* gallium selenide GaSe, two-dimensional crystal: DFT (r2SCAN) E_vac − E_VBM 5.76 eV
* AlBNP [P3m1], (11-20) surface, 7.9 Å film: rev-vdW-DF2 E_vac − E_VBM 5.48 eV
* trigonal calcium aluminum lead silicide CaAl2PbSi(11-20) slab [P3m1, #156], 6.5 Å thick layer: DFT (LDA) E_vac − E_VBM 4.12 eV
* aluminum indium gallium selenide Al3In2GaSe6, two-dimensional crystal: DFT-PBE (remark: doubtful) E_vac − E_VBM 5.82 eV
* molybdenum selenide MoSe2, neutral Se(Mo) in a sheet, 36-atom supercell: DFT (LDA) E_vac − E_VBM 5.37 eV
* rocksalt SrTe(110) slab [Fm-3m, #225], 9.4 Å thick layer: DFT-PBE E_vac − E_VBM 4.22 eV
* wurtzite ZnS(10-10) slab [P63mc, #186], 6.6 Å thick layer: DFT-PBE E_vac − E_VBM 5.95 eV [measured: ZnS (phase not stated): ionisation energy 7.6 eV]
* LiZnP [F-43m], (110) surface, 10.2 Å film: PBE+D3(BJ) E_vac − E_VBM 4.15 eV
* ScBi2SbTe6, sheet: HSEsol (remark: doubtful) E_vac − E_VBM 5.32 eV
* rhombohedral gallium indium oxide GaInO3(0001) slab [R-3, #148], 4.7 Å thick layer: DFT (LDA) E_vac − E_VBM 5.64 eV
* trigonal SiH [P-3m1, #164], two-dimensional crystal, 2 layers thick: rev-vdW-DF2 E_vac − E_VBM 5.32 eV
* trigonal scandium yttrium aluminum nitride ScYAlN3(11-20) slab [P3m1, #156], 9.5 Å thick layer: DFT-PBEsol E_vac − E_VBM 3.16 eV
* diaspore (HAlO2), (110) surface, 5.5 Å thick layer: hybrid DFT (HSE06) (remark: doubtful: the cells may differ in a second way, such as a distortion that only some of them made, so their differences needn't come from the stated change) E_vac − E_VBM 8.21 eV
* orthorhombic Ga2NP(100) slab [Pmn21, #31], 5.2 Å thick layer: DFT-PBE E_vac − E_VBM 5.44 eV
* orthorhombic GaB2N3(100) slab [Imm2, #44], 6.8 Å thick layer: DFT-PBEsol E_vac − E_VBM 5.77 eV
* orthorhombic ZnGeN2 [Pna21], (100) surface, 8.3 Å film: DFT-PBE E_vac − E_VBM 5.53 eV
* MgTa2O6 [P42/mnm], (001) surface, 9.2 Å film: HSE06@PBE E_vac − E_VBM 8.87 eV
* rutile SnO2(100) slab, 9.5 Å thick layer: HSE06@PBE E_vac − E_VBM 9.32 eV [measured: SnO2 (P42/mnm): ionisation energy 8.6 eV]
* cubic Cs2GeCl6(111) slab [Fm-3m, #225], 11.4 Å thick layer: DFT (LDA) E_vac − E_VBM 6.70 eV
* 2H-SiC(11-20) slab, hydrogen-terminated film, 12.3 Å thick: DFT-PBE E_vac − E_VBM 5.00 eV
* B8C4TeSe3, two-dimensional crystal: DFT-PBEsol (remark: doubtful) E_vac − E_VBM 3.70 eV
* ZrTiPt2Se4Te4, sheet: DFT (LDA) (remark: doubtful) E_vac − E_VBM 5.02 eV
* Na2ReI3Br3, two-dimensional crystal: DFT-PBEsol E_vac − E_VBM 6.04 eV
* rhombohedral MoSTe [R3m, #160], two-dimensional crystal, layer number N = 1: rSCAN (remark: doubtful) E_vac − E_VBM 6.12 eV
* In5PAs3Sb [R3m], (11-20) surface, 6.5 Å film: DFT-PBEsol E_vac − E_VBM 4.92 eV
* barium chloride BaCl2, slab cut parallel to the (001) plane, approx. thickness 9 Å, I instead of the outermost Cl: r²SCAN+D4 E_vac − E_VBM 6.73 eV
* FeOCl-type TiNBr, two-dimensional crystal, 2 layers thick: hybrid DFT (HSE06) E_vac − E_VBM 6.91 eV
* PbSeO3 [P21/m], (001) surface, 12.8 Å film: DFT-PBEsol E_vac − E_VBM 5.82 eV
* tolbachite (CuCl2), two-dimensional crystal, layer number N = 1: DFT-PBE E_vac − E_VBM 6.60 eV
* monoclinic aluminum indium nitride Al5InN6(010) slab [C2/m, #12], 13.3 Å thick layer: DFT-PBE E_vac − E_VBM 4.49 eV
* CrCl3, sheet: SCAN E_vac − E_VBM 7.50 eV
* trigonal ordered InP0.5Sb0.5(11-20) slab [P3m1, #156], 8.7 Å thick layer: DFT (LDA) E_vac − E_VBM 5.14 eV